DFT results

## Ni$_2$CuTe$_2$S$_4$ (Cm)
HISS+SOC results
remark: doubtful: it includes the strain energy of another functional's geometry
ΔE$_{mix}$ vs. C2/m Ni$_2$CuTe$_6$ and C2/m Ni$_2$CuS$_6$: 150.0 meV atom⁻¹